## the reaction Ru(C6H6)(chd)* → Ru(cyclo[CH2CHCHCHCHCH])(C6H6)* + H* on Ru(0001), chd: 1,3-cyclohexadiene
RPBE//rev-vdW-DF2 results
transition-state energy referenced to the vapour-phase reactant: 1.16 eV

## the reaction CH3CH2OH* → CH3CHOH* + H* on Mo(110) precovered with 5.3 Br per nm², 1.12 nm² cell
rev-vdW-DF2 results
remark: this method missed its lab check on clean surfaces' barriers; the barrier may be too high, as the path starts above the reactants' lowest state; the layer rearranges into a higher form than its reference, and a lower one may exist; any barrier to entering the layer is left out
transition-state energy referenced to the vapour-phase reactant: 0.15 eV

## the reaction BH3* → BH2* + H* on Rh(111) precovered with 1.3 acac per nm², 1.57 nm² cell, acac: acetylacetonate
optB88-vdW//rev-vdW-DF2 results
remark: the same calculation in rev-vdW-DF2 missed its lab check on clean surfaces' barriers; any barrier to entering the layer is left out
transition-state energy referenced to the vapour-phase reactant: -2.38 eV